Simulation summary

Calculations on the point defect Hf(Sc) in ScRhAu2 (P4/mmm) (site fraction 1/8) with r2SCAN+SOC yield a density of electronic states g(E) within roughly 0.4 eV on either side of the Fermi level of 0.219 states/eV per atom.